Simulation summary

When the reaction Hf(NH2)2* + 2 F* → Hf vacancy + HfF2(NH2)2(g) at a top Hf atom (originally bonded to 6 F; already out on the surface, 6.3 Å from its lattice site) on fluorinated m-HfO₂(1̄11) with 18.3 F/nm² (in a rebuilt form of the surface, 1.31 nm² cell) is calculated with ωB97M-V//r2SCAN+rVV10 (remark: not checked against measurements; the surface has many rebuilt forms, and lower ones may exist; the surface is metastable, as it has a lower form), the ΔE_des of the etch product is 3.33 eV. We ran r2SCAN+rVV10 on the reaction Al(en)* + 3 F* → AlF3(en)(g) (en = ethylenediamine) at the added Al atom (originally bonded to 5 F) on α-AlF₃(011̄2) carrying one AlF₃ adspecies (1.92 nm² cell) (remark: not checked against measurements) and found that its ΔE_des of the etch product is 4.33 eV.